SrRu4Sb12 (Im-3), r2SCAN structure / LAK + Boltzmann transport with a constant mean free path (remark: not checked against measurements) / transverse orbital magnetoresistance Δρ/ρ at Bλ = 100 T nm (averaged over three axes) 3.4 % / transverse orbital magnetoresistance Δρ/ρ at Bλ = 1000 T nm (averaged over three axes) 73 % / longitudinal Lorentz-force magnetoresistance Δρ/ρ0 (three-axis mean, B × mean free path = 100 T nm) 1.4 % / longitudinal Lorentz-force magnetoresistance Δρ/ρ0 (three-axis mean, B × mean free path = 1000 T nm) 18 %
reaction AlH(acac)* → Al(acac)* + H* on Al-terminated θ-CuAl2(001), acac: acetylacetonate / RPBE//rev-vdW-DF2 (remark: the surface itself rearranges) / transition-state energy relative to the adsorbed reactant 1.07 eV
monoclinic hafnium oxide (P2₁/c), Pb_Hf center, ground-state configuration in each charge state / DD-r²SCAN (remark: not checked against measurements) / defect relaxation volume in charge state +1 at EF = E_VBM 4.5 Å3 / relaxation volume ΔV_rel of the +1 charge state, Fermi energy at the conduction band edge 5.8 Å3
a-SiO₂ with an OH site density of 4.1 sites/nm², reaction O-[C5H13O2Si]* + HfCl4 → O-HfCl3* + [C5H13O2Si]Cl at a full inhibitor layer of trimethoxy(propyl)silane (bound by Si(nPr)(OMe)3 + H* → SiC5H13O2* + CH4O; 2.8 per nm²), surface cell area 1.45 nm², p = 10 Pa / transition-state theory on HSE06-D3(BJ)//r²SCAN+rVV10 (remark: not checked against measurements; one patch of a glass that a learned potential made; the slab has a lower form; with estimated vibrations) / log10 of the net turnover frequency in s⁻¹ at 150 °C, neglecting competing reactions -24.1 / log10 of the net turnover frequency in s⁻¹ at 250 °C, neglecting competing reactions -19.9 / log10 of the net turnover frequency in s⁻¹ at 350 °C, neglecting competing reactions -17.0
an adlayer of SiH on Mo(321), 1.11 nm² cell / RPBE//rev-vdW-DF2 / adlayer formation energy per adsorbate at 11.7/nm², with gaseous SiH₄ and H₂ as reference states -1.01 eV / adlayer formation energy per adsorbate at 12.6/nm², with gaseous SiH₄ and H₂ as reference states -0.92 eV
tetragonal TaP (tantalum phosphide) (I4₁md) / RPBE on rescaled r²SCAN geometries (remark: not checked against measurements) / area-normalised bulk conductance in the ballistic limit ([1-10] direction, 300 K) 0.0534 ×10¹⁵ S/m²
4H-silicon carbide, V_Si-Fᵢ complex, 4H polytype, charge 0, spin 3/2, on the hexagonal site of Si, about Cs symmetry, nucleus: F with 1 C at 1.44 Å, part of the defect, 2.45 Å from the atom with the most spin / hybrid DFT (HSE06) (remark: a state with opposed spins is lower; not HSE06's ground state) / net spin within the atom's Voronoi cell 0.130 electrons / s-orbital spin population in the atom's PAW sphere 0.011 electrons / PAW-sphere p spin population of the atom 0.060 electrons
clean TiN(100), reaction MoO2Br2 → MoO2Br* + Br*, 1.16 nm² surface unit cell / optB88-vdW//r²SCAN+rVV10 (remark: r2SCAN+rVV10 missed its lab check on barriers) / energy barrier with respect to the adsorbed state 0.64 eV / transition-state energy relative to the separated reactants -3.71 eV